First-principles data

[r2SCAN+rVV10 with HSE06 band edges] BaMoO4(101) grown on MgSiN2(010): valence band discontinuity ΔEv (positive if higher in the film) = -2.83 eV, conduction band discontinuity ΔEc (positive if higher in the film) = -2.90 eV
[r2SCAN+rVV10 with HSE06 band edges] Fm-3m GeTe(110) on Ia-3 Y2O3(110): valence band discontinuity ΔEv (positive if higher in the film) = 2.94 eV, conduction band discontinuity ΔEc (positive if higher in the film) = -2.46 eV
[r2SCAN+rVV10 with HSE06 band edges] RbSmSe2(10-14) grown on CdTe(110) (remark: 4f levels left out): valence band discontinuity ΔEv (positive if higher in the film) = -0.21 eV, conduction band discontinuity ΔEc (positive if higher in the film) = 1.01 eV
[r2SCAN+rVV10 with HSE06 band edges] AlAs(110) grown on Sb2S3(100): valence band discontinuity ΔEv (positive if higher in the film) = 0.89 eV, conduction band discontinuity ΔEc (positive if higher in the film) = 1.09 eV
[r2SCAN+rVV10] CuAl2(110) deposited on Cs2S3(110) (remark: this method failed a lab check: work of separation): work per unit area to separate the interface into two free surfaces = 0.67 J/m²
[r2SCAN+rVV10 with HSE06 band edges] P63mc BeO(11-20) on F-43m BP(110): valence band discontinuity ΔEv (positive if higher in the film) = -4.06 eV, conduction band discontinuity ΔEc (positive if higher in the film) = 3.58 eV
[r2SCAN+rVV10] Ag(001)/ζ-Fe2N-type Mo2C(101) interface: film–substrate separation = 1.90 Å
[r²SCAN] interface between Hf5Sn3 and GaAs(100): interfacial energy = 0.01 J/m²
[r2SCAN+rVV10 with HSE06 band edges] Ir(001)/zircon-type HfSiO4(100) interface: barrier height ΦBn = 3.13 eV
[r2SCAN with HSE06 band edges] crystalline Hf3NbC4 on amorphous Al2O3 with 7 O/nm² between them (remark: a learned potential made the glass; doubtful): barrier height ΦBp = 4.12 eV
[dielectric-dependent PBE0] a-La0.6Hf0.4O1.7/4H-SiC (remark: a learned potential made the glass): calculated band gap of the dielectric = 5.668 eV
[r2SCAN+rVV10] TiC(100) deposited on TlI(010): smallest cross-interface atomic separation = 3.15 Å, interface dipole barrier = 0.26 eV